GGA-PBEsol predicts that Sr2AlBiO6(100) surface (No. 87) (slab thickness = 8.3 Å) (remark: doubtful: the gap is so narrow that the bands may be crossed or inverted) has a theoretical smallest direct gap of 0.192 eV. HSE12s predicts that the (010) surface of Ca5MgS6 (C2/m) (5.9 Å film) has a theoretical smallest direct gap of 2.443 eV.